Q: What does PBEsol give for In diffusion in bulk Ru (remark: the same calculation in r2SCAN missed its lab check)?
A: The Em(In_Ru–V_Ru) is 2.56 eV.